Computed values

Calculations on O-site N near the a-HfO2/a-SiO2 interface (site in the amorphous HfO2 film, 1.3 Å off interface 1, CN = 3 (Hf)) with DFT (r2SCAN) (remark: one site in one model; a metastable level in HSE06; the same calculation in HSE06 missed its lab check) yield an E(0/-1) − EV, with EV of amorphous HfO2 of 1.21 eV.